Computed values

Pd2Te3 (space group R-3) by r2SCAN meta-GGA => nearest-neighbour Pd–Te distance 2.71 Å
C14H13CuN5O2 (space group P-1) by r2SCAN+rVV10 => per-atom electron population of the occupied Cu(3d) states 9.3, VBM-referenced center of mass of the occupied Cu 3d partial DOS -2.78 eV, per-atom electron population of the occupied C(2p) states 2.7, VBM-referenced center of mass of the occupied C 2p partial DOS -5.76 eV, per-atom electron population of the occupied O(2p) states 4.5, VBM-referenced center of mass of the occupied O 2p partial DOS -4.70 eV
Ba4US6 (space group R-3c) by r2SCAN+rVV10 => modulus of the U atomic spin moment with SO coupling 1.78 μ_B
NH$_{4}$CrF$_{4}$ (space group P4$_{2}$/mbc, #135) by r2SCAN+U+rVV10 => calculated bandgap 3.34 eV
Fe$_{2}$PtGe (space group P4/mmm, #123) by r2SCAN meta-GGA => intraband plasma frequency 5.65 eV, rms band velocity at the Fermi level 5.35 ×10⁵ m/s, resistivity–mean free path product (ρλ) 9.95 ×10⁻¹⁶ Ω m², smallest principal plasma frequency 4.67 eV, max. plasma freq. 6.09 eV, product of resistivity and electron mean free path along the most favourable axis 9.19 ×10⁻¹⁶ Ω m²
Pd$_{8}$Zn$_{2}$In (space group Immm, #71) by r2SCAN meta-GGA => nearest-neighbour Pd–Zn distance 2.57 Å, shortest Pd–Pd bond length 2.67 Å, nearest-neighbour Pd–In distance 2.73 Å
Ca8Rh2In (space group C2) by r2SCAN meta-GGA => main component V$_{zz}$ of the EFG tensor at In 5.45 ×10²¹ V/m², EFG asymmetry (In) 0.43, In quadrupolar coupling magnitude 102 MHz, highest In NQR frequency 16.7 MHz
Ag$_{4}$Au$_{3}$ (space group C2/m, #12) by r2SCAN meta-GGA => real dielectric function ε$_{1}$(633 nm) -16, imaginary part of the dielectric constant at a wavelength of 633 nm 3.5